First-principles data

| crystal | symmetry | system | functional | result |
|---|---|---|---|---|
| ordered Ta0.1875Nb0.8125 | Amm2 | neutral Nb antisite on the Ta site (next to 6 Nb and 2 Ta), 32-atom cell | r2SCAN+SOC | density of states N(E) averaged over approximately E_F ± 0.4 eV 1.357 states/eV per atom |
| Y3NiAl3Ge2 | P31m | neutral Ge antisite on the Al site, 27-atom cell | r2SCAN+SOC | density of states N(E) averaged over approximately E_F ± 0.4 eV 0.411 states/eV per atom |
| MgCuPI | Pmm2 | - | DFT (LDA) | density of states N(E) averaged over approximately E_F ± 0.4 eV 0.475 states/eV per atom |
| Cd3S2Te | Imm2 | (010) surface, 12.8 Å film | hybrid DFT (HSE06) | computed min. direct gap 1.738 eV |
| Nb2Ni3Al | P6_3/mmc | - | r2SCAN+rVV10 | density of states N(E) averaged over approximately E_F ± 0.4 eV 1.220 states/eV per atom |
| Sc3In2Al | P4/mmm | Ge on the In site, 1 in 8 | DFT (r2SCAN) | energy of substitution 0.1 eV |
| Ga6NP4As | R3 | - | DFT-PBEsol | ΔE_f -0.3 eV atom⁻¹ |
| Pd7SnGe2 | I4/mmm | - | DFT-PBEsol | density of states N(E) averaged over approximately E_F ± 0.2 eV 0.359 states/eV per atom; isotropic shear modulus μ (Hill approximation) 55.48 GPa; Hill-averaged Young's modulus 150.2 GPa; elastic stiffness coefficient c11 227.4 GPa; elastic stiffness coefficient c12 155.7 GPa; elastic stiffness coefficient c13 133.2 GPa |